First-principles data

a shorted capacitor of polar (Pca21) Hf0.5Zr0.5O2 (001) between Ir(001) electrodes, 8 cation planes thick, ordered alloy, fcc Ir strained to fit the film, abrupt single-domain model, polarization counted from cubic fluorite, at the interface that the polarization points away from
functional: r²SCAN+rVV10
remark: not checked against measurements; the electrode is strained by up to 7.4%; an electrode reconstructed
areal number density of film O to electrode Ir contacts: 11.4 per nm²
minimum O(film)–Ir(electrode) interatomic distance d$_{min}$: 1.96 Å
average O(film)–Ir(electrode) bond length: 2.05 Å
areal number density of film Zr to electrode Ir contacts: 7.6 per nm²
minimum Zr(film)–Ir(electrode) interatomic distance d$_{min}$: 2.99 Å
average Zr(film)–Ir(electrode) bond length: 3.19 Å

a shorted capacitor of tetragonal (P4mm) KNbO3 (001) between Ir(001) electrodes, 17 cation planes thick, ending in KO, fcc Ir strained to fit the film, abrupt single-domain model, at the interface that the polarization points toward
functional: r²SCAN+rVV10
remark: not checked against measurements
areal number density of film O to electrode Ir contacts: 6.3 per nm²
minimum O(film)–Ir(electrode) interatomic distance d$_{min}$: 2.23 Å
average O(film)–Ir(electrode) bond length: 2.23 Å
areal number density of film K to electrode Ir contacts: 31.7 per nm²
minimum K(film)–Ir(electrode) interatomic distance d$_{min}$: 2.76 Å
average K(film)–Ir(electrode) bond length: 3.56 Å